Compound; System; Theory; Remark; Average bond length for the stretching mode [angstrom]
α-cristobalite SiO2(101) with 4.9 single silanols per nm²; band of the Si-O stretch of OH bonded to In and Si (one mode per cell) at the reacting site after the step O-H* + InMe3 → O-InMe2* + CH4, 1.6 nm² cell; rev-vdW-DF2; the product may have lower forms; 1.672